First-principles data

r²SCAN+U+rVV10 gives KNa2VBr6 (space group No. 146) a me* of 7.70 m_e.
DFT-r2SCAN gives MnPtZn2 (space group Pmmn) a G of 55.6 GPa, a Young's modulus of elasticity of 147 GPa, a lateral contraction ratio ν of 0.33, a crystallographic density Dx of 11.1 g/cc, a hydrostatic bulk modulus of 140 GPa and an elastic anisotropy (universal index) of 0.46.
DFT-HSE06 predicts that Rb2BiPuS4 (space group P2/m) has a calculated smallest direct gap of 2.53 eV.
DFT-r2SCAN predicts that La2YGe2 (space group No. 127) has a La 5d PDOS per atom integrated over occupied states of 2.2, a normalized first moment of the occupied La 5d projected density of states about EF of -1.87 eV, a La 4f PDOS per atom integrated over occupied states of 0.2, a normalized first moment of the occupied La 4f projected density of states about EF of -1.05 eV, an Y 4d PDOS per atom integrated over occupied states of 1.8 and a normalized first moment of the occupied Y 4d projected density of states about EF of -1.56 eV.